Calculated properties

HCHO adsorbed on the Hf/N-terminated HfN(100) surface; rev-vdW-DF2 (remark: the program warned about an electronic state); smallest bond length between C of the adsorbate and Hf of the surface: 2.36 Å; smallest bond length between O of the adsorbate and Hf of the surface: 1.96 Å; r(C–H) within the adsorbate: 1.11 Å; r(C–O) within the adsorbate: 1.46 Å
CO adsorbed on fluorinated monoclinic HfO2(-111), with 18.3 F per nm², coverage 0.76 per nm², intact; r²SCAN+rVV10 (remark: the surface is metastable, as it has a lower form); shortest C_ads–Hf_surf bond distance: 2.65 Å; maximum adsorption-induced C–O bond length change: -0.007 Å